Formula; Case; Theory; Remark; Result
pristine Mo(110); "C atom (in C5H5; bonded to H and 2 C, and to Mo of the surface) of the adsorbed product of the step RuCp2 → Ru(C5H5)* + C5H5*, coverage 0.89 × 10¹⁴ cm⁻²"; RPBE ΔSCF on r²SCAN+rVV10 geometries; "its lab check passed, but had no case like this; the product may have lower forms"; C 1s binding energy (referenced to the Fermi level, calibrated to one measured line) 284.06 eV
OH-terminated amorphous SiO2 (4.1 OH nm⁻²); "C atom (in C3H9OSi; bonded to 3 H and Si; one of 2 alike) of the adsorbed product of the step O-H* + SiMe3(OMe) → O-SiMe2(OMe)* + CH4, coverage 0.69 × 10¹⁴ cm⁻²"; r²SCAN ΔSCF on r²SCAN+rVV10 geometries; "its lab check passed, but had no case like this; one small patch, and a learned potential made the glass; the surface is metastable, as it has a lower form; the product may have lower forms"; C 1s core ionization energy (relative to the vacuum level of the surface with no adsorbate, calibrated using one experimental peak) 289.89 eV
clean RuAl(110) slab; "C atom (in C10H8Co; bonded to 2 C and Co, and to 2 Ru of the surface; one of 2 alike) of reacted CoCp2 (split into C10H8Co (on Ru) and 2 × H (on Ru)), coverage 1.00 × 10¹⁴ cm⁻²"; r²SCAN ΔSCF on r²SCAN+rVV10 geometries; "its lab check passed, but had no case like this; other products may be lower"; C 1s binding energy (referenced to the Fermi level, calibrated to one measured line) 284.39 eV
hydroxylated anatase TiO2 (001) facet with 4.7 singly coordinated OH groups per nm²; "C atom (in C6H19N2Si, which has no bond to the surface; bonded to 3 H and N; C-N 1.49 Å; one of 3 alike) of reacted SiMe2(NMe2)2 (turned into C6H19N2Si (with H from the slab, with no bond to the surface)), coverage 0.78 × 10¹⁴ cm⁻²"; PBEsol ΔSCF on r²SCAN+rVV10 geometries; "its lab check passed, but had no case like this; the real surface's full reconstruction is left out; other products may be lower"; C 1s core ionization energy (relative to the vacuum level of the surface with no adsorbate, calibrated using one experimental peak) 291.87 eV
O-precovered Ru(0001) (0.25 ML, hcp sites, 2×2); "C atom (bonded to H, 2 C and Ru; one of 9 alike) of intact adsorbed RuCp2, coverage 0.99 × 10¹⁴ cm⁻²"; PBEsol ΔSCF on r²SCAN+rVV10 geometries; "its lab check passed, but had no case like this; the hole is probably overscreened in this small cell; a charge-transfer final state, so the main line may lie higher"; C 1s binding energy (referenced to the Fermi level, calibrated to one measured line) 284.89 eV
bare Si(100), with buckled dimers (p(2×2)); "C atom (bonded to 3 H and C; one of 2 alike) of intact adsorbed acetone, coverage 0.85 per nm²"; HSE06 ΔSCF on r²SCAN+rVV10 geometries; -; C 1s core ionization energy (relative to the vacuum level of the surface with no adsorbate, calibrated using one experimental peak) 289.44 eV
bare CoSi2(111), ending in a Si-Co-Si trilayer; "C atom (in C8H21N2Si; bonded to N and 3 C; C-N 1.48 Å, C-C 1.52 to 1.53 Å) of reacted SiH2(NHtBu)2 (split into C8H21N2Si (on Co and Si) and H (on Co and Si)), coverage 0.91 per nm²"; r²SCAN ΔSCF on r²SCAN+rVV10 geometries; "its lab check passed, but had no case like this; other products may be lower; the hole is probably overscreened in this small cell; a charge-transfer final state, so the main line may lie higher"; C 1s binding energy (referenced to the Fermi level, calibrated to one measured line) 286.11 eV
bare AlN(10-10); "C atom (in C5H7O2; bonded to H and 2 C) of reacted acetylacetone (enol) (split into C5H7O2 (on Al and N) and H (on N)), coverage 1.08 per nm²"; PBEsol ΔSCF on r²SCAN+rVV10 geometries; "its lab check passed, but had no case like this; other products may be lower"; C 1s core ionization energy (relative to the vacuum level of the surface with no adsorbate, calibrated using one experimental peak) 288.28 eV